beta-silicon nitride, C-on-N substitution next to a P-on-Si substitution, charge +1, spin 1/2, on the N site with 3 Si at a mean 1.73 Å, about Cs symmetry, nucleus: N with 3 Si at 1.73 Å, 2.88 Å from the atom with the most spin, mean of 2 alike by PBEsol on HSE06 geometries -> isotropic hyperfine parameter A_iso of ¹⁴N 0.81 MHz, ¹⁴N dipolar HFCC A_dip (A∥ = A_iso + 2A_dip) 0.85 MHz, e²Qq/h (¹⁴N) -2.10 MHz, Voronoi spin population of the atom 0.013 electrons
gallium nitride (GaN), H interstitial, charge 0, spin 1/2, about C3v symmetry, nucleus: N with 4 Ga at 1.94 to 1.95 Å, 5.18 Å from the atom with the most spin, mean of 3 alike by PBEsol on HSE06 geometries (remark: this charge is never the stable one) -> isotropic hyperfine parameter A_iso of ¹⁴N 3.25 MHz, ¹⁴N dipolar HFCC A_dip (A∥ = A_iso + 2A_dip) 0.38 MHz, e²Qq/h (¹⁴N) 0.06 MHz, Voronoi spin population of the atom 0.008 electrons